Calculated properties

compound	symmetry	case	method	result
orthorhombic Sc4Mn2Ni2Ge3	Cmcm	-	PBE	volume 17.0 Å³/atom
monoclinic Ta5MoC6	C2/m	external pressure of 20 GPa	LDA	calculated band gap 0.00 eV
Sb	Pm-3m	-	WC+SOC	mean Fermi velocity 14.98 10⁵ m/s
trigonal ordered In0.5Ga0.5N	P3m1	uniaxial [1-100] strain of -4.5%, laterally clamped	MACE-MPA-0 (machine-learned potential)	lowest optical phonon at the zone centre (negative if imaginary) 99.45 cm⁻¹